DFT results

When Pb substituting for In in wurtzite InP (P63mc) (1 in 18) is calculated with SevenNet-l3i5 (machine-learned potential), the substitutional energy is 0.9 eV.